| compound | space group | functional | bulk modulus B0 [GPa] |
|---|---|---|---|
| NiCo5 | #189 | DFT (r2SCAN) | 229 |